Simulation summary

PBEsol gives Ni4ReY [F-43m] an E_f of 0.0 eV/atom.